With DFT (r2SCAN), we obtain for an In atom (bonded to 5 O; 3.75 Å from the defect) at an O vacancy holding one H (charge +1; as H on metal; the missing O was bonded to 4 Zn; nearest metals Zn at 2.1 Å, Zn at 2.3 Å, Zn at 2.4 Å, Zn at 2.6 Å and Zn at 3.3 Å) in amorphous oxide with a metal composition of In:Ga:Zn = 1:1:4 (remark: not checked against measurements; a learned potential made the glass; includes a lasting rearrangement of the glass; without the cell's charged background, about 0.2 eV higher per unit of positive charge; with the core hole its sign may differ) an initial-state In 1s binding-energy shift (relative to its element's mean in the defect-free film) of 0.19 eV and an initial-state In 1s binding-energy shift (relative to the same atom without the defect) of 0.11 eV.
With r²SCAN ΔSCF on r²SCAN+rVV10 geometries, we obtain for an Al atom (bonded to 3 C, and to 3 Mo of the surface) of intact adsorbed AlEt3 on adsorbate-free Mo (110) facet (0.89 nm⁻² coverage) (remark: not checked against measurements; at best metastable, as a reacted form is lower) a core-level Al 2p3/2 binding-energy shift (relative to Al bonded to 3 C in gaseous AlEt3, after adding the adsorbate-free surface's work function) of -2.29 eV, an initial-state part of the Al 2p3/2 shift (relative to Al bonded to 3 C in gaseous AlEt3, after adding the adsorbate-free surface's work function) of 0.63 eV and a final-state (screening) part of the Al 2p3/2 shift (relative to Al bonded to 3 C in gaseous AlEt3, after adding the adsorbate-free surface's work function) of -2.92 eV.
With ωB97M-V without VV10//ωB97X-D3(BJ), we obtain for gaseous MoFCl2 (name: dichlorofluoromolybdenum) a dipole moment of 0.08 D.
With r²SCAN+rVV10, we obtain for rs-GaN with 25 cation% Ca and 25 cation% Zr (σ = 0, single SQS configuration, Ga24Ca12Zr12N48) a volume per cation site of 23.84 Å³.
Calculations on the reaction Hf* + 4 Cl* + 3 HI(g) → Hf vacancy + HfClI3(g) + 3 HCl(g) at a top Hf atom (originally bonded to 4 O and 3 Cl) on chlorinated monoclinic HfO2(-111), with 9.2 Cl per nm² (1.31 nm² cell) with rev-vdW-DF2//r²SCAN+rVV10 (remark: r2SCAN+rVV10 missed its lab check on which materials etch; includes the strain of a crowded layer; may include a rearrangement of the surface) yield an overall reaction energy per atom removed of 1.23 eV.
With r²SCAN on HSE06 geometries, we obtain for a defect pair of a Si vacancy defect and a F-for-C substitution in 4H-silicon carbide [P6_3mc, no. 186] (4H polytype, charge -2, spin 1/2, on the hexagonal site of Si and the quasi-cubic site of C, about C1 symmetry, nucleus: Si with 4 C at 1.84 to 1.89 Å, 1.84 Å from the atom with the most spin) (remark: the isotropic part lacks core polarization) an isotropic ²⁹Si hyperfine coupling a of 30.9 MHz and an axial ²⁹Si hyperfine coupling b (A∥ = a + 2b) of 0.71 MHz.
With harmonic transition-state theory on rev-vdW-DF2, we obtain for bond scission in CHCHCHCHC* yielding CCHCHCHC* + H* on hexagonal MoSi2(10-11) terminated by Si atoms (remark: this method missed its lab check on barriers) a log10 of the forward rate constant in s⁻¹ (200 °C) of -4.4, a log10 of the forward rate constant in s⁻¹ (300 °C) of -1.2, a log10 of the forward rate constant in s⁻¹ (400 °C) of 1.0 and a log10 of the backward rate constant in s⁻¹ (300 °C, per site at unit coverages) of -0.1.
With DFT (r2SCAN), we obtain for a Zn atom (bonded to 3 O and 1 H; to 4 O without the defect; 1.75 Å from the defect) at an O vacancy holding one H (charge +1; as H on metal; the missing O was bonded to 4 Zn; nearest metals Zn at 1.8 Å, Zn at 1.8 Å, Zn at 2.4 Å, Zn at 2.9 Å and Zn at 3.1 Å) in amorphous In-Zn oxide (In:Zn = 1:5) (remark: not checked against measurements; a learned potential made the glass; without the cell's charged background, about 0.2 eV higher per unit of positive charge; with the core hole its sign may differ) an initial-state Zn 1s binding-energy shift (relative to its element's mean in the defect-free film) of 0.15 eV and an initial-state Zn 1s binding-energy shift (relative to the same atom without the defect) of 0.15 eV.
With HSE06//r²SCAN+rVV10, we obtain for the removal of one surface atom as H2O(g) on reorganized amorphous InGaZnO4 surface with OH termination after HCl adsorption to a coverage of 0.9 nm⁻² (in-plane supercell area: 1.16 nm2) (remark: not checked against measurements; a rebuilt layer, which a real surface needn't reach; an upper bound; one patch of a glass that a learned potential made) a removal energy (at the easiest site found, with any ligands taken from the surface) of 0.79 eV.
Calculations on B atoms dispersed at random in the lattice interstices of ruthenium metal (Ru) [P6_3/mmc, no. 194] (c = 12.0/100 per lattice site, no phonons, direction-averaged) with LDA + Kubo-Greenwood on PBEsol geometries (remark: not checked against measurements) yield a residual resistivity of 38.9 μΩ cm and a residual resistivity per defect concentration of 3.2 μΩ cm per % of sites.
Calculations on (Al, P) co-doped anatase TiO2 (1 Al_Ti + 1 P_Ti in 16 f.u.) (fully optimized lattice, most stable atomic arrangement found) with DFT (LDA) (remark: the same calculation in r2SCAN+rVV10 missed its lab check; the rutile cell can't hold a distortion that may lower it; these methods wrongly put other TiO2 phases below rutile) yield an energy relative to the rutile phase of -21.0 meV per formula unit.
Calculations on the aqueous oxidation of the Si-Si bond of Si(SiH3)F2-SiH3 (a cluster model of silicon) by ClO⁻ (3 further explicit waters, etchant at 1 mol/L, multistep oxidation) with ωB97M-V/SMD//B3LYP-D4 (remark: this method missed its lab check; no saddle was found, so a constrained structure stands in for it) yield a Gibbs energy of the first transition state relative to the separated reactants (Si-O forms, 25 °C) of 35.7 kJ/mol.
Calculations on the gas-phase reaction Ru(C2H5)Cp(CO)2 + cyclo[NHSiH2NHSiH2] → Ru(NHSiH2NHSiH2CH2CH3)Cp(CO)2 (second reactant: a molecular model of a silazane ring of two Si; surface modeled: silicon nitride) with ωB97M-V//ωB97X-D3(BJ) yield a Eckart tunneling factor at the highest transition state (100 °C) of 1, a Eckart tunneling factor at the highest transition state (200 °C) of 1, a Eckart tunneling factor at the highest transition state (300 °C) of 1 and a Eckart tunneling factor at the highest transition state (400 °C) of 1.
With harmonic transition-state theory on optB88-vdW//rev-vdW-DF2, we obtain for the reaction of surface-bound NH3 with one iodine adatom that leaves NH2 and HI adsorbed on the Mo/N-terminated (001) face of beta-phase Mo2N (remark: the same calculation in rev-vdW-DF2 missed its lab check on barriers) a log10 of the backward rate constant in s⁻¹ (300 °C, per site at unit coverages) of 10.7.
Calculations on the polar dissociation of an isolated SiH2Br molecule to SiH2⁺ and Br⁻ by electron impact with PBE0-D3(BJ)//ωB97X-D3(BJ) (remark: not checked against measurements) yield a thermochemical threshold energy at 0 K of 8.90 eV.
With r²SCAN+rVV10, we obtain for wurtzite AlN with Sc on 33.3% of the cation sites ((0001) film at -1% biaxial strain, one quasi-random Al32Sc16N48 cell, uniform polarization reversal through the layered hexagonal structure) (remark: not checked against measurements) a switching barrier of 299.1 meV per formula unit and an energy of the reversed state relative to the start, with the dopants left in place of 1.3 meV per formula unit.